Simulation summary

* Ba2Ag3Ge5 in P-4m2, #115: PBE magnetization M 0.0 μB/atom
* aluminium thiophosphate in P222, #16: rev-vdW-DF2 magnetization M 0.0 μB/atom
* ZrBi in Cmcm: r²SCAN+rVV10 magnetization M 0.0 μB/atom
* NdRu2Ir2B4 in P-4, #81: r²SCAN+rVV10 (remark: 4f moments left out) magnetization M 0.0 μB/atom
* Ga2SeS in P6_3mc, #186: rev-vdW-DF2 magnetization M 0.0 μB/atom
* ditantalum silicide in I4/mcm, #140: r²SCAN+rVV10 magnetization M 0.0 μB/atom
* CaAg2O4 in I41/a: HSE06 magnetization M 0.0 μB/atom
* TeS in P3_221, #154: r²SCAN magnetization M 0.0 μB/atom
* Ca2Au2BiSb in P3m1, #156: r²SCAN magnetization M 0.0 μB/atom
* BaSrMg2S4 in Cm, #8: r²SCAN+rVV10 magnetization M 0.0 μB/atom
* Ti2Al3 in Fdd2, #43: r²SCAN magnetization M 0.0 μB/atom
* Ti2VB4 in Imm2: r²SCAN magnetization M 0.0 μB/atom
* Ca2Pd2H5 in P4/mmm: r²SCAN+rVV10 magnetization M 0.0 μB/atom
* Ti5ON4 in I4/m, #87: PBEsol magnetization M 0.0 μB/atom
* lanthanum platinum borocarbide in I4/mmm, #139: r²SCAN magnetization M 0.0 μB/atom
* indium(II) telluride in P-3m1, #164: r²SCAN+rVV10 magnetization M 0.0 μB/atom
* wurtzite beryllium monoxide: r²SCAN magnetization M 0.0 μB/atom
* Ti3GaB2 in R3m, #160: r²SCAN magnetization M 0.0 μB/atom
* ZnP2S3 in P3, #143: r²SCAN+rVV10 magnetization M 0.0 μB/atom
* LiPdSb in F-43m: r²SCAN magnetization M 0.0 μB/atom
* CuCdTeI in P3m1: HSE06 magnetization M 0.0 μB/atom
* Ni6HgIn5 in Pmm2, #25: r²SCAN+rVV10 magnetization M 0.0 μB/atom
* chromium thiochloride in F-43m, #216: r²SCAN+rVV10 magnetization M 0.0 μB/atom
* Ba2PdTe4 in Immm, #71: r²SCAN+rVV10 magnetization M 0.0 μB/atom